Computed values

PET-OMat-S (machine-learned potential) gives orthorhombic AuAg₄Al (#65) (remark: without LO-TO splitting) a top zone-centre optical mode of 182 cm⁻¹.

optPBE-vdW predicts that the (100) surface of tetragonal Mg₂Zn₃S₄Se (#119) (film 5.8 angstroms in thickness) has a computed minimum direct energy gap of 2.130 eV.

SG4 gives a neutral magnesium vacancy (site 4 of 4) in tetragonal Sr₂Mg₅In₃ (#115) (supercell of 30 atoms) a density of states N(E) averaged over approximately EF ± 0.4 eV of 0.506 states/eV per atom.

PET-OMAD-S (machine-learned potential) predicts that monoclinic Ga₆AlInAs₇Sb (#8) has a speed of sound (longitudinal, polycrystalline) of 4.466 km s⁻¹, a speed of sound (shear waves, polycrystal) of 2.520 km s⁻¹ and a Debye temperature from elastic constants of 289.1 K.